According to r²SCAN+rVV10 with HSE06 band edges, fluorine substituting for oxygen in triclinic C7H14N2O4 (space group P-1) (site 2i at 0.37 0.53 0.31) has a number of unpaired spins in charge state +1 of 0.00, a number of unpaired spins in charge state 0 of 1 and a number of unpaired spins in charge state -1 of 0.00.
According to DFT-HSE06, S on Si's site in monoclinic Cu2SiS3 (space group Cc) (remark: further charges may be stable) has an acceptor ionization energy (0/−1) of 0.66 eV, a (0/−1) defect level below the bottom of the conduction band of 1.80 eV, a (−1/−2) defect level above the top of the valence band of 1.26 eV and a (−1/−2) defect level below the bottom of the conduction band of 1.19 eV.
At the DFT-r2SCAN level, the (100) surface of orthorhombic manganese iron germanide MnFeGe (space group Pmmn) (terminated by half a layer of MnFeGe, with MnFeGe beneath) shows a workfunction of 4.1 eV.
At the DFT-r2SCAN level, the (0001) surface of rhombohedral yttrium zirconium arsenide YZrAs2 (space group R-3m) (terminated by half a layer of Y, with As beneath) shows an azimuthally averaged tensile surface stress of 0.6 N/m.
According to DFT-HSE06, a vacancy on the yttrium sublattice in rhombohedral YZnPO (space group R-3m) has an acceptor ionization energy (0/−1) of 0.02 eV, a (0/−1) defect level below the bottom of the conduction band of 2.02 eV, a (−1/−2) defect level above the top of the valence band of 0.09 eV, a (−1/−2) defect level below the bottom of the conduction band of 1.95 eV, a (−2/−3) defect level above the top of the valence band of 0.21 eV and a (−2/−3) defect level below the bottom of the conduction band of 1.83 eV.
At the r²SCAN+U level, a neutral vacancy on the nickel sublattice in perovskite KNiF3 (Ni-rich) shows a Δμ_tot of 0.0 Bohr magnetons.
According to r²SCAN with HSE06 band edges, aluminum substituting for germanium in monoclinic ordered ZnGe0.5Si0.5N2 (space group P21) (remark: further charges may be stable) has a number of unpaired spins in charge state 0 of 1 and a number of unpaired spins in charge state -1 of 0.00.
According to DFT-r2SCAN, the (010) surface of Hf2TiIr2In3 (space group Amm2) (ending in half a plane of TiIn over In) has a surface relaxation Δz of the outer Ti atoms (relative to the slab center, outward positive) of -0.53 Å and a surface relaxation Δz of the outer In atoms (relative to the slab center, outward positive) of 0.07 Å.
According to DFT-HSE06, the (110) surface of cubic magnesium carbide Mg2C (space group Fm-3m) (Mg2C-terminated, with Mg2C beneath, from the bulk band edges) has an E_vac − E_VBM of 4.3 eV.
According to DFT-r2SCAN, the (101) surface of tetragonal CuPS3 (space group P42/mnm) (S-terminated, with Cu beneath) has a surface relaxation Δz of the outer S atoms (relative to the slab center, outward positive) of 0.02 Å.
According to r²SCAN with HSE06 band edges, carbon substituting for nitrogen in orthorhombic ZnAlON (space group Pmc21) (in equilibrium with the phases into which the crystal would decompose) has a formation energy with the Fermi level at midgap of 4.46 eV.
At the DFT-HSE06 level, Zn on Ga's site next to interstitial H in zinc-blende GaP (space group F-43m) shows a (0/−2) defect level above the top of the valence band of 1.96 eV and a (0/−2) defect level below the bottom of the conduction band of 0.28 eV.
At the r²SCAN+U level, the (11-1) surface of monoclinic Ge2MoO6 (space group C2/c) (O-terminated, with Ge beneath) shows a surface relaxation Δz of the outer O atoms (relative to the slab center, outward positive) of 0.03 Å.
At the DFT-r2SCAN level, the (011) surface of NaCuZr2F11 (space group P-1) (ending in half a plane of F over 2 F) shows a position of filled surface states above the valence band edge of 0.14 eV, an energy separation of unfilled surface states below the conduction-band bottom of 0.28 eV and an azimuthally averaged tensile surface stress of 0.2 N/m.
At the r²SCAN+rVV10 level, the (001) surface of tetragonal BeSiSb2 (space group I-42d) (terminated by half a layer of Sb, with BeSi beneath) shows a surface energy σ of 1.1 J/m^2.
At the DFT-HSE06 level, the (121) surface of Pd3PtS4 (space group P42/m) (ending in S over S and Pt, from the bulk band edges) shows an E_vac − E_VBM of 6.2 eV.